Simulation summary

tetragonal Mn$_4$FeRh$_5$ intermetallic (P4/mmm) was studied in r2SCAN, where its wavelength of the reflectance dip equals 410 nm and its reflectance at the dip equals 49 %.

Within r2SCAN, orthorhombic Pd$_5$Al$_6$ intermetallic (Immm) is found to have a wavelength of the reflectance dip of 480 nm and a reflectance at the dip of 25 %.

Within r2SCAN, tetragonal Ti$_2$NiPdAu$_2$Al$_2$ (P$\bar{4}$m2) is found to have a wavelength of the reflectance dip of 650 nm and a reflectance at the dip of 41 %.

hexagonal Y$_3$Mg$_2$Pd$_3$ intermetallic (P6$_3$/mcm) was studied in r2SCAN, where its wavelength of the reflectance dip equals 430 nm and its reflectance at the dip equals 41 %.

Within r2SCAN, tetragonal Ba$_2$MgIn$_3$Ge$_4$ (barium magnesium indium germanide) (P$\bar{4}$m2) is found to have a wavelength of the reflectance dip of 700 nm and a reflectance at the dip of 49 %.

Within r2SCAN, Y3Ir3In2Sn (Amm2) is found to have a wavelength of the reflectance dip of 600 nm and a reflectance at the dip of 40 %.

Within r2SCAN, cubic EuPd$_2$ intermetallic (Fd$\bar{3}$m) is found to have a wavelength of the reflectance dip of 600 nm and a reflectance at the dip of 53 %.

Within r2SCAN, hexagonal Ag$_6$AuBi intermetallic (P$\bar{6}$m2) is found to have a wavelength of the reflectance dip of 540 nm and a reflectance at the dip of 65 %.

Within r2SCAN, Sc4IrPd2Sn (R-3m) is found to have a wavelength of the reflectance dip of 490 nm and a reflectance at the dip of 35 %.

Within r2SCAN, tetragonal LaRh$_2$In intermetallic (P4/mmm) is found to have a wavelength of the reflectance dip of 460 nm and a reflectance at the dip of 41 %.

Within r2SCAN, tetragonal NbCuIn intermetallic (I4mm) is found to have a wavelength of the reflectance dip of 570 nm and a reflectance at the dip of 47 %.

Pd3In2S2 (R-3m) was studied in r2SCAN, where its wavelength of the reflectance dip equals 390 nm and its reflectance at the dip equals 33 %.

Ba2MgAu (Amm2) was studied in r2SCAN, where its wavelength of the reflectance dip equals 450 nm and its reflectance at the dip equals 44 %.

Within r2SCAN, tetragonal ScMgHf$_2$N (scandium magnesium hafnium nitride) (P4/mmm) is found to have a wavelength of the reflectance dip of 610 nm and a reflectance at the dip of 46 %.

tetragonal MgHf$_4$Ir$_5$ intermetallic (P4/mmm) was studied in r2SCAN, where its wavelength of the reflectance dip equals 510 nm and its reflectance at the dip equals 38 %.

Sc2MnPd (P4/mmm) was studied in r2SCAN, where its wavelength of the reflectance dip equals 420 nm and its reflectance at the dip equals 31 %.